Sr2Mg2SiGe (space group P4mm), -1.5% [110] uniaxial strain by DFT-r2SCAN → N(E) within ~0.2 eV of EF 0.045 states/eV per atom, total energy per atom referenced to zero strain 1.568 meV atom⁻¹, σ (uniaxial, tension positive) -1.308 GPa
YCuGe (space group P6_3mc) by DFT-PBEsol → N(E) within ~0.2 eV of EF 0.220 states/eV per atom, G_Hill 59.51 GPa, Young's modulus E in the Hill approximation 147.7 GPa, elastic stiffness constant C11 208.9 GPa, elastic stiffness constant C12 65.17 GPa, elastic stiffness constant C13 70.19 GPa
ScCdGaAl (space group Pmmm), in the ScZnGaAl lattice by DFT-PBEsol → N(E) within ~0.2 eV of EF 0.301 states/eV per atom, mean magnitude of the group velocity on the Fermi surface 7.583 10⁵ m/s
CrAl (space group Cmcm) by DFT-PBEsol → N(E) within ~0.2 eV of EF 0.851 states/eV per atom, mean magnitude of the group velocity on the Fermi surface 2.312 10⁵ m/s, DOS spin polarization near EF 7.55 %, largest atomic spin magnetic moment 0.584 μ_B
Ba2LaZrO6 (space group C2/m), -1.6% [010] uniaxial strain by v2-sregTM → N(E) within ~0.2 eV of EF 1.076 states/eV per atom
V6Sn2O (space group P-3m1), on the lattice of Ti6Sn2O by DFT-r2SCAN → N(E) within ~0.2 eV of EF 0.748 states/eV per atom
VW (space group Fd-3m), +0.75% biaxial strain in the (111) plane by LDA (VWN) → N(E) within ~0.2 eV of EF 0.887 states/eV per atom, mean magnitude of the group velocity on the Fermi surface 5.202 10⁵ m/s
La6LuScO2 (space group Fm-3m) by DFT-PBEsol → N(E) within ~0.2 eV of EF 0.848 states/eV per atom
awaruite (Ni3Fe), biaxial ε∥ = +2.4%, (001) plane by optB88-vdW → N(E) within ~0.2 eV of EF 0.830 states/eV per atom, mean magnitude of the group velocity on the Fermi surface 2.640 10⁵ m/s, DOS spin polarization near EF -63.54 %, largest atomic spin magnetic moment 2.858 μ_B, total energy per atom referenced to zero strain 9.171 meV atom⁻¹, average in-plane stress (tensile positive) 5.088 GPa; vs measured: unstrained Ni3Fe (Cu3Au type, Pm-3m): ordered moment = 2.97 μB (for Fe, ordered, neutron diffraction)
La2NiSi3 (space group Pmm2), on the lattice of Sr2NiSi3 by DFT-HSE06 → N(E) within ~0.2 eV of EF 0.451 states/eV per atom
YTaN2 (space group P6_3/mmc), in the ScTaN2 lattice by r2SCAN+SOC → N(E) within ~0.2 eV of EF 0.025 states/eV per atom
Ta2NbPt (space group P4/mmm) by DFT-r2SCAN → N(E) within ~0.2 eV of EF 0.856 states/eV per atom, mean magnitude of the group velocity on the Fermi surface 3.454 10⁵ m/s